Computed values

Within HSE06+D3(BJ), 1T-Sc2CCl2 is found to have a computed band-gap energy of 1.6 eV. Within hybrid DFT (HSE06), an ultrathin sheet of ordered Sn0.5Ge0.5S2 is found to have a computed band-gap energy of 1.9 eV.